[LAK on r2SCAN geometries] a-Ga-Zn-O (cation ratio Ga:Zn = 5:1), O atom (bonded to 3 Ga; 2.81 Å from the defect) at interstitial H (charge -1; as H on metal; nearest metals Ga at 1.6 Å, Ga at 2.1 Å, Ga at 3.0 Å, Ga at 3.1 Å and Zn at 3.3 Å) (remark: such values missed their lab check; a learned potential made the glass; usually not the lowest form at this charge; includes a lasting rearrangement of the glass): quadrupole coupling C_Q of ¹⁷O = 4.88 MHz
[HSE06 on r2SCAN geometries] a-InGaZnO4 model prepared by cooling at 270 K/ps, O atom (bonded to 2 Ga and 1 Zn at 1.83 to 1.96 Å), non-defective cell, melt-quench realization 3 (remark: such values missed their lab check; a learned potential made the glass): quadrupole coupling C_Q of ¹⁷O = 5.21 MHz
[HSE06 on r2SCAN geometries] a-In-Zn-O (cation ratio In:Zn = 1:1), O atom (bonded to 2 In and 2 Zn; 2.81 Å from the defect) at interstitial H (charge +1; as a hydroxyl; nearest metals In at 2.5 Å, In at 2.6 Å, In at 2.9 Å, In at 3.2 Å and Zn at 3.2 Å) (remark: such values missed their lab check; a learned potential made the glass; includes a lasting rearrangement of the glass): quadrupole coupling C_Q of ¹⁷O = -2.15 MHz
[HSE06 on r2SCAN geometries] amorphous multicomponent oxide with In, Ga and Zn cations in a mole ratio of 5:1:3, O atom (bonded to 1 In, 1 Ga and 2 Zn; 3.51 Å from the defect) at an O vacancy (charge +2; the missing O was bonded to 1 Ga and 2 Zn; nearest metals Zn at 2.4 Å, Zn at 2.5 Å, Ga at 2.7 Å, In at 2.9 Å and Ga at 3.4 Å) (remark: such values missed their lab check; a learned potential made the glass): quadrupole coupling C_Q of ¹⁷O = -4.19 MHz
[LAK on r2SCAN geometries] amorphous In-Ga-Zn oxide (In:Ga:Zn = 1:2:1), O atom (bonded to 1 In, 2 Ga and 1 Zn; to 2 Ga and 1 Zn without the defect; 3.51 Å from the defect) at an O vacancy (charge 0; the missing O was bonded to 3 Ga; nearest metals Ga at 1.6 Å, Ga at 1.8 Å, Ga at 2.4 Å, Zn at 2.7 Å and Ga at 3.5 Å) (remark: such values missed their lab check; a learned potential made the glass): quadrupole coupling C_Q of ¹⁷O = 1.40 MHz
[r²SCAN] amorphous In-Ga-Zn oxide (In:Ga:Zn = 1:1:2), O atom (bonded to 1 In, 1 Ga and 1 Zn; 2.62 Å from the defect) at interstitial H (charge -1; as a hydroxyl; nearest metals In at 2.5 Å, In at 2.6 Å, In at 2.8 Å, Zn at 2.8 Å and Ga at 3.0 Å) (remark: such values missed their lab check; a learned potential made the glass; metals trap two of the electrons, and in HSE06 such forms are almost never as stable as charge +1; includes a lasting rearrangement of the glass): quadrupole coupling C_Q of ¹⁷O = 5.74 MHz, field-gradient asymmetry η = 0.23
[r2SCAN with semicore states] amorphous multicomponent oxide with In, Ga and Zn cations in a mole ratio of 4:1:1, O atom (bonded to 3 In at 2.05 to 2.18 Å), non-defective cell, melt-quench realization 3 (remark: such values missed their lab check; a learned potential made the glass): quadrupole coupling C_Q of ¹⁷O = 3.43 MHz
[r²SCAN] amorphous multicomponent oxide with In, Ga and Zn cations in a mole ratio of 4:2:3, O atom (bonded to 2 In and 1 Ga at 1.84 to 2.13 Å), non-defective cell, melt-quench realization 2 (remark: such values missed their lab check; a learned potential made the glass): quadrupole coupling C_Q of ¹⁷O = 4.75 MHz, field-gradient asymmetry η = 0.79
[HSE06 on r2SCAN geometries] amorphous In-Zn oxide (In:Zn = 1:3), O atom (bonded to 1 In and 3 Zn; 3.96 Å from the defect) at interstitial H (charge -1; as H on metal; nearest metals Zn at 1.6 Å, Zn at 1.9 Å, In at 2.7 Å, Zn at 2.9 Å and Zn at 2.9 Å) (remark: such values missed their lab check; a learned potential made the glass; usually not the lowest form at this charge; includes a lasting rearrangement of the glass): quadrupole coupling C_Q of ¹⁷O = -0.85 MHz
[r²SCAN] amorphous In-Ga-Zn oxide (In:Ga:Zn = 1:3:6), O atom (bonded to 1 Ga and 3 Zn; 3.27 Å from the defect) at an O vacancy (charge +2; the missing O was bonded to 4 Zn; nearest metals Zn at 2.2 Å, Zn at 2.3 Å, Zn at 2.5 Å, Zn at 2.6 Å and Zn at 2.7 Å) (remark: such values missed their lab check; a learned potential made the glass): quadrupole coupling C_Q of ¹⁷O = 2.37 MHz, field-gradient asymmetry η = 0.43
[HSE06 on r2SCAN geometries] amorphous multicomponent oxide with In, Ga and Zn cations in a mole ratio of 2:1:1, O atom (bonded to 1 In, 1 Ga and 1 Zn; 3.36 Å from the defect) at an O vacancy (charge +2; the missing O was bonded to 3 In; nearest metals In at 2.2 Å, In at 2.5 Å, Ga at 2.7 Å, Zn at 2.7 Å and Zn at 2.8 Å) (remark: such values missed their lab check; a learned potential made the glass; includes a lasting rearrangement of the glass): quadrupole coupling C_Q of ¹⁷O = 6.13 MHz
[r²SCAN] amorphous In-Ga-Zn oxide (In:Ga:Zn = 2:3:1), O atom (bonded to 1 In and 3 Ga; 3.26 Å from the defect) at interstitial H (charge -1; as a hydroxyl; nearest metals Ga at 2.5 Å, Ga at 2.6 Å, Ga at 2.6 Å, In at 2.9 Å and In at 2.9 Å) (remark: such values missed their lab check; a learned potential made the glass; it may ionize in a larger cell; metals trap two of the electrons, and in HSE06 such forms are almost never as stable as charge +1): quadrupole coupling C_Q of ¹⁷O = 2.66 MHz, field-gradient asymmetry η = 0.78
[HSE06 on r2SCAN geometries] amorphous In-Zn oxide (In:Zn = 5:1), O atom (bonded to 4 In; 2.54 Å from the defect) at interstitial H (charge -1; as H on metal; nearest metals In at 2.0 Å, In at 2.0 Å, In at 2.7 Å, In at 3.1 Å and In at 3.2 Å) (remark: such values missed their lab check; a learned potential made the glass; usually not the lowest form at this charge; includes a lasting rearrangement of the glass; the sign means little, as η is near 1): quadrupole coupling C_Q of ¹⁷O = 2.39 MHz
[HSE06 on r2SCAN geometries] amorphous In-Ga-Zn oxide (In:Ga:Zn = 1:4:1), O atom (bonded to 3 Ga and 1 Zn; to 3 Ga without the defect; 3.38 Å from the defect) at an O vacancy (charge 0; the missing O was bonded to 1 In and 2 Ga; nearest metals In at 1.1 Å, Ga at 1.5 Å, Ga at 3.2 Å, Ga at 3.3 Å and Ga at 3.4 Å) (remark: such values missed their lab check; a learned potential made the glass; includes a lasting rearrangement of the glass): quadrupole coupling C_Q of ¹⁷O = -2.60 MHz
[HSE06 on r2SCAN geometries] amorphous multicomponent oxide with In, Ga and Zn cations in a mole ratio of 2:2:1, O atom (bonded to 2 In and 2 Ga; 3.33 Å from the defect) at interstitial H (charge +1; as a hydroxyl; nearest metals Ga at 2.4 Å, Ga at 2.4 Å, In at 2.9 Å, In at 3.1 Å and Ga at 3.1 Å) (remark: such values missed their lab check; a learned potential made the glass): quadrupole coupling C_Q of ¹⁷O = 4.41 MHz
[HSE06 on r2SCAN geometries] a-In-Zn-O (cation ratio In:Zn = 2:1), O atom (bonded to 1 In and 3 Zn; 2.94 Å from the defect) at an O vacancy holding two H (charge +2; as one H on metal and a hydroxyl; the missing O was bonded to 2 In and 2 Zn; nearest metals In at 2.0 Å, Zn at 2.1 Å, In at 2.7 Å, Zn at 3.3 Å and Zn at 3.4 Å) (remark: such values missed their lab check; a learned potential made the glass): quadrupole coupling C_Q of ¹⁷O = -0.68 MHz
[HSE06 on r2SCAN geometries] a-Ga-Zn-O (cation ratio Ga:Zn = 2:1), O atom (bonded to 3 Ga; 2.74 Å from the defect) at an O vacancy (charge 0; the missing O was bonded to 2 Ga and 1 Zn; nearest metals Ga at 1.5 Å, Ga at 1.7 Å, Zn at 2.2 Å, Ga at 3.2 Å and Ga at 3.3 Å) (remark: such values missed their lab check; a learned potential made the glass): quadrupole coupling C_Q of ¹⁷O = 5.72 MHz
[LAK on r2SCAN geometries] a-In-Ga-O (cation ratio In:Ga = 3:1), O atom (bonded to 2 In and 2 Ga; to 1 In and 2 Ga without the defect; 2.70 Å from the defect) at an O vacancy holding one H (charge +1; as H on metal; the missing O was bonded to 3 In and 1 Ga; nearest metals Ga at 1.8 Å, In at 2.3 Å, In at 2.4 Å, In at 2.8 Å and In at 3.7 Å) (remark: such values missed their lab check; a learned potential made the glass): quadrupole coupling C_Q of ¹⁷O = -3.84 MHz
[LAK on r2SCAN geometries] amorphous multicomponent oxide with In, Ga and Zn cations in a mole ratio of 3:1:2, O atom (bonded to 3 Ga; 2.92 Å from the defect) at an O vacancy (charge 0; the missing O was bonded to 2 In, 1 Ga and 1 Zn; nearest metals Ga at 1.5 Å, In at 1.9 Å, Zn at 2.0 Å, In at 2.6 Å and Ga at 3.0 Å) (remark: such values missed their lab check; a learned potential made the glass): quadrupole coupling C_Q of ¹⁷O = 5.57 MHz
[HSE06 on r2SCAN geometries] amorphous In-Ga oxide (In:Ga = 1:2), O atom (bonded to 2 In and 1 Ga; 2.41 Å from the defect) at interstitial H (charge -1; as a hydroxyl; nearest metals Ga at 2.4 Å, In at 2.5 Å, In at 2.8 Å, Ga at 2.9 Å and Ga at 3.0 Å) (remark: such values missed their lab check; a learned potential made the glass; it may ionize in a larger cell; metals trap two of the electrons, and in HSE06 such forms are almost never as stable as charge +1): quadrupole coupling C_Q of ¹⁷O = 5.53 MHz